Simulation summary

Calculations on the neutral hydrolysis of the Si–H bond of SiGe in aqueous media (cluster model: SiH(GeH3)(OH)–H) (3 additional explicit water molecules, pure water, associative mechanism) with DLPNO-CCSD(T)/CBS//B3LYP-D4 plus ωB97M-V/SMD solvation (remark: this method missed its lab check) yield a free energy of the pre-reaction complex with respect to the isolated reactants at 25 °C of 18.1 kJ mol⁻¹, a Gibbs activation energy ΔG‡ of TS1 measured from the separate reactants (2 H transfers with formation of the Si-O bond, 25 °C) of 97.7 kJ mol⁻¹, a G(adduct intermediate) − G(separated reactants) at 25 °C of 91.8 kJ mol⁻¹, a ΔG(TS2, Si–H cleavage + H transfer) vs. separated reactants at 25 °C of 116.6 kJ mol⁻¹ and a ΔGPC relative to isolated reactants (T = 25 °C) of -68.5 kJ mol⁻¹.
With r2SCAN molecular dynamics, we obtain for one impact of a neutral 50 eV Ar atom on bare (111) face of Cu (normally incident, aimed 1.39 Å from one top-layer Cu atom and 1.43 Å from another, substrate temperature 0 K, depths relative to the highest substrate atom, negative above it) (remark: one trajectory, not a mean) a projectile's kinetic energy 29.2 fs into the simulation of 16.58 eV, a projectile's kinetic energy 38.8 fs into the simulation of 1.74 eV, a projectile's kinetic energy 70.4 fs into the simulation of 1.71 eV, a projectile's kinetic energy 108.5 fs into the simulation of 2.74 eV, a projectile's kinetic energy 126.2 fs into the simulation of 2.90 eV and a projectile's kinetic energy 160.7 fs into the simulation of 2.93 eV.
Calculations on a surface Co atom (bonded to 9 Co, and to W of the adsorbate; level with the adsorbate-free surface's top heavy atom) beside the adsorbed product of the step WF5* → WF4* + F* (earlier: WF6 dissociates at its bond to F) on Co(0001) (clean surface) (coverage = 1.19/nm2) with PBEsol ΔSCF on r2SCAN+rVV10 geometries (remark: its lab check passed, but had no case like this; the product may have lower forms; about the mean of a spin-split line) yield an EB(Co 2p3/2) − EB(substrate Co 2p3/2) of 0.40 eV.
With DFT-r2SCAN, we obtain for a recoiling P atom in GaP (F-43m) (bonded to 4 Ga, 144-atom cell at 0 K, kicked about 3° off [110], 33° from pointing at a bonded neighbour, on a line that passes 0.2 Å from the P atom 3.9 Å ahead, one trajectory after a recoil of 15.7 eV) (remark: not checked against measurements) a stored energy of the relaxed damage of 4.31 eV.
With r2SCAN with HSE06 band edges, we obtain for interstitial N in InAl3P4 (P-43m) (an ordered alloy, in the growth that favours it most, with chemical potentials relative to the elements of -1.76 eV for N) (remark: a lower state may be missing; not checked against measurements) an E_form (EF at midgap) of 3.51 eV.
Calculations on In2O3:I (Ia-3, [I] = 4.8×10²⁰ cm⁻³, 1.04% of O sites) (non-SOC calculation, ordered array of neutral impurities, host at its undoped r2SCAN lattice constants) with DFT-r2SCAN (remark: not checked against measurements) yield a Fermi energy above the conduction band edge for jellium doping of the pure host to the same electron density of 0.846 eV.
With PBEsol ΔSCF on r2SCAN+rVV10 geometries, we obtain for a surface O atom (bonded to 3 Zr, and to Mo of the adsorbate; 0.7 Å below the adsorbate-free surface's top heavy atom) beside intact adsorbed MoOCl4 on (-111)-oriented monoclinic ZrO2 after surface hydroxylation (4.5 × 10¹⁴ OH/cm² in bridging sites) (coverage = 0.75/nm2) (remark: its lab check passed, but had no case like this; a bond of the surface opens) an O 1s binding energy (referenced to the vacuum level of the adsorbate-free surface, calibrated to one measured line) of 535.21 eV and an EB(O 1s) − EB(substrate O 1s) of 0.38 eV.
Calculations on the gas-phase ligand exchange Si(CH3)2(OCH3)2 + Al(CH3)3 → Si(CH3)3(OCH3) + Al(CH3O)(CH3)2 with r2SCAN-D4//ωB97X-D3(BJ) (remark: not checked against measurements) yield a ΔH‡(298 K) relative to separated reactants on the singlet surface of 30.8 kJ mol⁻¹.
With rev-vdW-DF2//r2SCAN+rVV10, we obtain for the reaction In* + 3 F* + 2 N2H4(g) → In vacancy + InF3(N2H4)2(g) at a top In atom (originally bonded to 3 O and 3 F) on fluorinated (111) surface of cubic bixbyite In2O3, 3.4 F atoms/nm² (A = 1.78 nm² per surface cell) (remark: not checked against measurements) an energy of the overall reaction per atom removed of 2.93 eV.
Calculations on an O atom (bonded to 2 Ga and 1 Zn; 2.69 Å from the defect) at an O vacancy holding one H (charge -1; as H on metal; the missing O was bonded to 1 In and 2 Ga; nearest metals Ga at 1.7 Å, In at 1.8 Å, Ga at 2.1 Å, Ga at 3.0 Å and Ga at 3.5 Å) in amorphous multicomponent oxide with In, Ga and Zn cations in a mole ratio of 2:3:1 with LAK on r2SCAN geometries (remark: such values missed their lab check; a learned potential made the glass; the structure isn't a minimum in HSE06; metals trap two of the electrons, and in HSE06 such forms are almost never as stable as charge +1; includes a lasting rearrangement of the glass) yield a ¹⁷O quadrupolar coupling constant C_Q of 4.62 MHz.
Calculations on the band of the torsion of CH3 bonded to N (mixed with the skeletal bend at Hf bonded to three N and O; rock of CH3 bonded to N; 2 modes per cell) at the reacting site after the step Zn-O-H* + Hf(NMe2)4 → Zn-O-Hf(NMe2)3* + HNMe2 (earlier: ZnMe2 binds at O-H and loses Me as CH4, then H2O replaces the grafted group's Me with OH, releasing CH4) on α-cristobalite SiO2(101) with 4.9 single silanols per nm² (1.6 nm² cell) with r2SCAN+rVV10 (remark: such values missed their lab check in r2SCAN+rVV10; the product may have lower forms) yield an intensity-weighted centroid of the harmonic frequencies of 329 cm-1 and a harmonic wavenumber with deuterium substituted for hydrogen of 273 cm-1.
With r2SCAN+rVV10, we obtain for an O dangling bond (backed by one Al) with added H near the interface of amorphous Al2O3 on monolayer MoS2 (0.3 Å from interface 2 on the amorphous Al2O3 side) (remark: one site in one model; includes a wider rearrangement of the stack; a lower structure may be missing; a form with H as a separate proton is probably lower; not checked against measurements) a binding energy of H relative to the free atom (positive = bound), Fermi energy at the valence band edge of monolayer MoS2 of 3.47 eV.
Calculations on SiH2I adsorbed on Si-terminated tetragonal WSi2(112) precovered with 18.5 W per nm² (1.24 nm² cell) with optB88-vdW//rev-vdW-DF2 (remark: the same calculation in rev-vdW-DF2 missed its lab check on clean surfaces; an adsorbed state may be short-lived; the layer is metastable) yield a formation energy relative to SiH4(g), HI(g) and H2(g) of -3.87 eV.
Calculations on HfS2 (P-3m1) with P on 5.56% of the S sites (1.7×10²¹ cm⁻³) (bulk layered crystal, periodic array of neutral dopants, at the undoped r2SCAN+rVV10 lattice, no spin-orbit coupling) with r2SCAN on r2SCAN+rVV10 geometries (remark: not checked against measurements; its carriers are neither clearly free nor bound; the valence band edge is ill-defined) yield a calculated average energy above Ev of the dopant-induced gap band in the minority-spin channel of 0.13 eV, a calculated bottom of the dopant-induced minority-spin band in the bandgap, referenced to the top of the valence band of -0.17 eV, a calculated in-gap IB maximum, E_max − Ev (minority spin) of 0.43 eV, a filling fraction of the minority-spin dopant-induced band in the bandgap of 45 %, a degree of localisation on P of the minority-spin impurity band in the gap of 27 % and a combined contribution of the sites adjacent to the P dopant to the spin-minority defect band in the gap of 16 %.
Calculations on the removal of one surface atom as NH3(g) on AlN(0001), with NH2 on three in four of the top Al atoms and NH3 on the rest, after adsorbing 8.0 HCl per nm² (1.00 nm² cell) with r2SCAN+rVV10 (remark: not checked against measurements; an upper bound; the polar slab has an unscreened field) yield an E_removal (easiest site found, any ligands from the surface) of 1.62 eV.
With DFT-r2SCAN, we obtain for an O atom (bonded to 1 Ga and 2 Zn; 2.83 Å from the defect) at an O vacancy holding one H (charge -1; as H on metal; the missing O was bonded to 2 Ga and 2 Zn; nearest metals Ga at 1.6 Å, Zn at 1.7 Å, Zn at 2.0 Å, Ga at 2.5 Å and Zn at 3.4 Å) in a-InGaZnO4 cooled at a rate of 3 × 10¹² K/s (remark: not checked against measurements; a learned potential made the glass; it may ionize in a larger cell; metals trap two of the electrons, and in HSE06 such forms are almost never as stable as charge +1; without the cell's charged background, about 0.2 eV higher per unit of positive charge; with the core hole its sign may differ) a ΔEB(O 1s, initial state) with respect to the pristine-film O average of -0.52 eV and an initial-state contribution to the O 1s binding energy shift, referenced to the same atom with no defect present of -0.17 eV.
With r2SCAN with semicore states, we obtain for a Ga atom (bonded to 4 O at 1.85 to 1.87 Å) in gallium zinc oxide (amorphous, 5 Ga per 1 Zn) (pristine, quenched model 8) (remark: such values missed their lab check; a learned potential made the glass) a gallium-71 quadrupolar coupling C_Q of 12.4 MHz.
With DD-PBE0 on HSE06 geometries, we obtain for Mn on Hf's site in HfZrO4 (Pc) (polar orthorhombic phase, Hf and Zr in alternate (001) planes, charge -2, spin 5/2, about C1 symmetry, nucleus: Zr with 7 O at 2.06 to 2.26 Å, 3.43 Å from the atom with the most spin) (remark: hardly checked against measurements for such a metal; the isotropic part lacks core polarization) a ⁹¹Zr dipolar hyperfine term T (A∥ = a_iso + 2T) of -0.17 MHz.
Calculations on lone Pt adatom on a suspended 1H-MoS2 sheet, one layer thick, strained 4% in biaxial tension, with two nearest S vacancies on opposite surfaces with r2SCAN+rVV10 (remark: this method missed its lab check; may not be converged) yield a ΔETS for atom permeation, referenced to the gas-phase atom of -5.69 eV, an energy change on moving one Pt atom from the bulk to the transition state for crossing the sheet of 0.42 eV and a transition-state energy for passing through the sheet, relative to an adatom on the pristine sheet of -2.29 eV.
Calculations on Sb diffusion in bulk Rh with DFT-PBEsol (remark: the same calculation in r2SCAN missed its lab check) yield a migration energy of the Sb–vacancy pair on Rh sites of 2.10 eV.
Calculations on the reaction SiH4* → SiH3* + H* on Si-terminated HfSi(210) (axes b < c < a) with rev-vdW-DF2 (remark: this method missed its lab check) yield an activation energy from the adsorbed reactant of 0.19 eV and an energy of the activated complex relative to the reactant in the gas phase of -1.01 eV.
Calculations on the aqueous reaction H2O2 + Si(OH)3(SiH2SiH3) → H2O + Si(OH)3(OSiH2SiH3) (undissociated molecules at 1 mol/L in pure water, no explicit solvent) with DLPNO-CCSD(T)/CBS//B3LYP-D4 plus ωB97M-V/SMD solvation (remark: checked against only a few measurements) yield a Gibbs free energy change for the reaction at 25 °C of -544.0 kJ mol⁻¹.
Calculations on gaseous TaCl3(OiPr) (name: trichloro(isopropoxo)tantalum) with binary-encounter-Bethe (BEB) theory on G0W0 levels//ωB97X-D3(BJ) (remark: not checked against measurements) yield a maximum total electron-impact ionization cross section of 25.1 Å² and an incident electron energy at maximum ionization cross section of 72 eV.
With rev-vdW-DF2, we obtain for PtO(MeCp) adsorbed on Pt(111) (remark: this method missed its lab check; an adsorbate's ring lies on the surface, and has nearly left its metal) a ΔE_form (ref. Pt(s), CH4(g), H2O(g), H2(g)) of 6.78 eV.